Calculated properties

We ran hybrid DFT (HSE06) on a Hf dopant on a Zr site (Hf_Zr) in Pt3 Rh1 Si4 Zr2 (space group P-4m2) (1-in-8 replacement) and found that its average DOS within approximately ±0.4 eV of the Fermi level is 0.158 states/eV per atom. We ran DFT (r2SCAN) on a (100) film of SrCuO2 (about 9 Å thick, with Ni for the outermost Cu) and found that its theoretical E_gap is 0.00 eV. When a neutral Sc-on-In antisite (Sc_In) (site 3 of 4) in In7 N8 Sc1 (space group C2/m) (pure-element reservoirs, 32-atom supercell) is calculated with hybrid DFT (HSE06) (remark: doubtful: it includes the strain energy of another functional's geometry), the E_form is -4.45 eV. We ran DFT (r2SCAN) on a neutral missing Cu atom (v_Cu) (4-fold site) in Al4 Cu3 La2 Pd1 (space group P-4m2) (40-site supercell) and found that its average outward breathing displacement of the defect's nearest neighbours is -0.475 angstrom and its largest displacement of a host atom is 0.506 angstrom. When a 2D sheet of I1 Np1 O1 (space group P4/nmm) (2-layer slab) is calculated with LDA+U (remark: doubtful), the vacuum work function is 4.42 eV. When gamma-Ge3N4 (space group Fd-3m) is calculated with PET-MAD-S 1.6 (machine-learned potential), the formation energy per atom is -0.08 eV per atom. Measurements on Ge3N4 (phase not stated) find a formation enthalpy of -65.3 kJ/mol (298 K). We ran DFT (PBEsol) on H3 Mg1 Ni2(110) surface (space group Cmce) (thickness t = 4.0 Å) and found that its γ_surf is 1.12 J m⁻². We ran hybrid DFT (HSE06) on Al2 Ga3 In1 P6(100) surface (space group C2) (thickness t = 5.9 Å) and found that its ionization energy is 6.02 eV.